Calculated properties

amorphous SiO2/HfO2 with an oxide layer of 75% Al and 25% Nb by r2SCAN meta-GGA (remark: a learned potential made the glass) → threshold shift 0.291 V, added thickness 2.31 Å, energy per cation from its crystalline oxide 0.300 eV
amorphous SiO2/HfO2 with an oxide layer of 50% Al and 50% Tb by r2SCAN meta-GGA (remark: a learned potential made the glass) → threshold shift -0.133 V, added thickness 2.29 Å, energy per cation from its crystalline oxide 0.155 eV
(In,Sc)Ox-inserted amorphous SiO2/HfO2 (inserted cations: 75% In, 25% Sc) by r2SCAN meta-GGA (remark: a learned potential made the glass) → threshold shift -0.128 V, added thickness 2.32 Å, energy per cation from its crystalline oxide 0.378 eV
(Ti,Dy)Ox-inserted amorphous SiO2/HfO2 (inserted cations: 75% Ti, 25% Dy) by r2SCAN meta-GGA (remark: a learned potential made the glass) → threshold shift -0.011 V, added thickness 2.48 Å, energy per cation from its crystalline oxide 0.060 eV
(Ti,Ba)Ox-inserted amorphous SiO2/HfO2 (inserted cations: 75% Ti, 25% Ba) by r2SCAN meta-GGA (remark: a learned potential made the glass) → threshold shift -0.493 V, added thickness 2.57 Å, energy per cation from its crystalline oxide -0.462 eV
(W,Zr)Ox-inserted amorphous SiO2/HfO2 (inserted cations: 75% W, 25% Zr) by r2SCAN meta-GGA (remark: a learned potential made the glass) → threshold shift -0.343 V, added thickness 4.00 Å, energy per cation from its crystalline oxide 0.189 eV
amorphous SiO2/HfO2 with an oxide layer of 75% Zr and 25% Sr by r2SCAN meta-GGA (remark: a learned potential made the glass) → threshold shift -0.429 V, added thickness 2.62 Å, energy per cation from its crystalline oxide -0.034 eV
(Na,Ta)Ox-inserted amorphous SiO2/HfO2 (inserted cations: 75% Na, 25% Ta) by r2SCAN meta-GGA (remark: a learned potential made the glass) → threshold shift -1.33 V, added thickness 1.99 Å, energy per cation from its crystalline oxide -0.975 eV
amorphous SiO2/HfO2 with an oxide layer of 50% Ca and 50% Zr by r2SCAN meta-GGA (remark: a learned potential made the glass) → threshold shift -0.482 V, added thickness 2.33 Å, energy per cation from its crystalline oxide -0.205 eV
(In,Sn)Ox-inserted amorphous SiO2/HfO2 (inserted cations: 50% In, 50% Sn) by r2SCAN meta-GGA (remark: a learned potential made the glass) → threshold shift -0.106 V, added thickness 2.53 Å, energy per cation from its crystalline oxide 0.599 eV
(Ca,Li)Ox-inserted amorphous SiO2/HfO2 (inserted cations: 75% Ca, 25% Li) by r2SCAN meta-GGA (remark: a learned potential made the glass) → threshold shift -0.834 V, added thickness 1.70 Å, energy per cation from its crystalline oxide -0.710 eV
(Dy,Cs)Ox-inserted amorphous SiO2/HfO2 (inserted cations: 75% Dy, 25% Cs) by r2SCAN meta-GGA (remark: a learned potential made the glass) → threshold shift -0.760 V, added thickness 2.88 Å, energy per cation from its crystalline oxide -0.507 eV
(Ba,Mo)Ox-inserted amorphous SiO2/HfO2 (inserted cations: 50% Ba, 50% Mo) by r2SCAN meta-GGA (remark: a learned potential made the glass) → threshold shift -0.801 V, added thickness 3.77 Å, energy per cation from its crystalline oxide -1.27 eV
(Ho,Ge)Ox-inserted amorphous SiO2/HfO2 (inserted cations: 75% Ho, 25% Ge) by r2SCAN meta-GGA (remark: a learned potential made the glass) → threshold shift -0.332 V, added thickness 2.54 Å, energy per cation from its crystalline oxide 0.047 eV
(Sc,Ba)Ox-inserted amorphous SiO2/HfO2 (inserted cations: 75% Sc, 25% Ba) by r2SCAN meta-GGA (remark: a learned potential made the glass) → threshold shift -0.555 V, added thickness 2.38 Å, energy per cation from its crystalline oxide -0.338 eV
(Dy,Ga)Ox-inserted amorphous SiO2/HfO2 (inserted cations: 75% Dy, 25% Ga) by r2SCAN meta-GGA (remark: a learned potential made the glass) → threshold shift -0.447 V, added thickness 2.43 Å, energy per cation from its crystalline oxide 0.067 eV